First-principles data

Hf₃SnS₄Se₂Te₂, 2D slab; GGA-PBE; ⟨d_NN⟩ 2.617 Å; geometric thickness (center to center of the outermost atoms) 3.388 Å; cell length a 7.527 Å; lattice parameter b 13.27 Å; Sn–neighbour distance averaged over the 6 closest atoms 2.756 Å; Hf–neighbour distance averaged over the 6 closest atoms 2.687 Å
alpha-quartz SiO2 (P3121), (0001) surface, 5.5 Å film; GGA-PBEsol; ⟨d_NN⟩ 1.586 Å; film thickness t from the outermost nuclear positions 4.516 Å; separation of the closest pair of atoms 1.530 Å
orthorhombic CoFe(0 0 1) surface (Imma, #74), 16.1 Å thick; GGA-PBE; ⟨d_NN⟩ 2.435 Å; film thickness t from the outermost nuclear positions 14.17 Å; separation of the closest pair of atoms 2.377 Å
triclinic As₂S₃ (arsenic(III) sulfide) (P1̄, #2), 2D slab, 1-layer slab; PBE+D3(BJ); ⟨d_NN⟩ 2.284 Å; geometric thickness (center to center of the outermost atoms) 2.563 Å; cell length a 5.873 Å; lattice parameter b 8.572 Å